## ScMnSi [P4/nmm]
LDA results
remark: without LO-TO splitting
top zone-centre optical mode: 389 cm^-1

## C13H10N4S5 [C2, No. 5], under 0.5 GPa pressure
rVV10 results
remark: without LO-TO splitting
top zone-centre optical mode: 3285 cm^-1

## Bi2Sr3S4Te2 [R-3m, No. 166]
rVV10 results
remark: without LO-TO splitting
top zone-centre optical mode: 260 cm^-1

## In4Co intermetallic [Ibam, No. 72]
PET-OMat-S (machine-learned potential) results
remark: without LO-TO splitting
top zone-centre optical mode: 217 cm^-1

## Co3Ni intermetallic [I4/mmm, No. 139]
MEAM (force field) results
remark: without LO-TO splitting
top zone-centre optical mode: 290 cm^-1

## CH3BrClF [Pnma, No. 62]
PET-MAD-S 1.6+D3(BJ) (machine-learned potential) results
remark: without LO-TO splitting
top zone-centre optical mode: 3194 cm^-1

## Pd3Pt3Al8 [P2/m]
PET-OMat-S (machine-learned potential) results
remark: without LO-TO splitting
top zone-centre optical mode: 351 cm^-1

## Au3NbSeTe3 [R3m]
PBEsol results
remark: without LO-TO splitting
top zone-centre optical mode: 269 cm^-1

## Ge2TeSe [P4/mmm, No. 123]
rev-vdW-DF2 results
remark: without LO-TO splitting
top zone-centre optical mode: 88 cm^-1

## monoclinic CBr4, under 8 GPa pressure
rev-vdW-DF2 results
remark: without LO-TO splitting
top zone-centre optical mode: 638 cm^-1

## Mn3FeCo2Ni6 [Pmm2]
MACE-MPA-0 (machine-learned potential) results
remark: without LO-TO splitting
top zone-centre optical mode: 261 cm^-1

## strontium bismuth tantalum oxide (Sr2BiTaO6) [Fm-3m, No. 225]
MACE-MPA-0 (machine-learned potential) results
remark: without LO-TO splitting
top zone-centre optical mode: 791 cm^-1

## BaHTeI [P63mc, No. 186]
PBEsol results
remark: without LO-TO splitting
top zone-centre optical mode: 2061 cm^-1

## V2CoNi3 intermetallic [P4/mmm, No. 123]
r2SCAN results
remark: without LO-TO splitting
top zone-centre optical mode: 287 cm^-1

## VNi6Si [P4/mmm]
MACE-MPA-0 (machine-learned potential) results
remark: without LO-TO splitting
top zone-centre optical mode: 281 cm^-1

## aluminum hafnium vanadium nitride (Al2HfVN4) [R3m, No. 160]
SevenNet-l3i5 (machine-learned potential) results
remark: without LO-TO splitting
top zone-centre optical mode: 748 cm^-1